Computed values

* CuPt-type Ga₂AsSb, +3% uniaxial deformation along [0001], cell otherwise fixed: DFT (r2SCAN) (remark: doubtful) density of states N(E) averaged over approximately EF ± 0.2 eV 0.014 states/eV per atom
* Pb₃Si₂C (I4̄m2): DFT (r2SCAN) density of states N(E) averaged over approximately EF ± 0.2 eV 0.191 states/eV per atom
* Hf₃NiSi₄ (Pm): revPBE density of states N(E) averaged over approximately EF ± 0.2 eV 0.459 states/eV per atom
* RhCo (P6̄m2): DFT (LDA) density of states N(E) averaged over approximately EF ± 0.2 eV 1.143 states/eV per atom, average electron speed at the Fermi level 3.508 10⁵ m/s, spin polarization around the Fermi energy -8.65 %, highest spin magnetic moment among all atomic sites 1.847 Bohr magnetons
* LiNbSe₃ (C2/m): DFT-PBE (remark: doubtful) density of states N(E) averaged over approximately EF ± 0.2 eV 0.163 states/eV per atom
* TaPt2Te6 (C2/m): DFT (LDA) density of states N(E) averaged over approximately EF ± 0.2 eV 0.516 states/eV per atom
* AuCuSn₂ (P3̄m1), +1.5% uniaxial deformation along [11̄00], cell otherwise fixed: DFT (LDA) (remark: doubtful: the k-mesh, or the interpolation on it, may be too coarse) density of states N(E) averaged over approximately EF ± 0.2 eV 0.346 states/eV per atom, average electron speed at the Fermi level 10.84 10⁵ m/s
* CaPd2P2 (I4/mmm): DFT (r2SCAN) density of states N(E) averaged over approximately EF ± 0.2 eV 0.355 states/eV per atom
* calcite-type vanadium borate, NM calculation: AM05 density of states N(E) averaged over approximately EF ± 0.2 eV 1.415 states/eV per atom
* bcc indium: DFT-PBE density of states N(E) averaged over approximately EF ± 0.2 eV 0.473 states/eV per atom, single-crystal elastic constant C11 33.82 GPa, single-crystal elastic constant C12 34.29 GPa, single-crystal elastic constant C44 9.67 GPa
* Pt₃NiS₄ (R3m): r²SCAN+rVV10 density of states N(E) averaged over approximately EF ± 0.2 eV 0.542 states/eV per atom
* rock salt yttrium phosphide (Fm3̄m): PBE+SOC density of states N(E) averaged over approximately EF ± 0.2 eV 0.106 states/eV per atom
* TaWC (P3m1): DFT-PBE density of states N(E) averaged over approximately EF ± 0.2 eV 0.339 states/eV per atom, average electron speed at the Fermi level 6.540 10⁵ m/s
* TiTaAl₆ (C2/m), -2% (001) biaxial strain: optB88-vdW density of states N(E) averaged over approximately EF ± 0.2 eV 0.320 states/eV per atom
* TaPtSi (F-43m), at 16 GPa: DFT (LDA) density of states N(E) averaged over approximately EF ± 0.2 eV 1.095 states/eV per atom, average electron speed at the Fermi level 2.815 10⁵ m/s
* rhombohedral antimony (R3̄m), +1% (0001) biaxial strain: DFT-PBE (remark: doubtful) density of states N(E) averaged over approximately EF ± 0.2 eV 0.054 states/eV per atom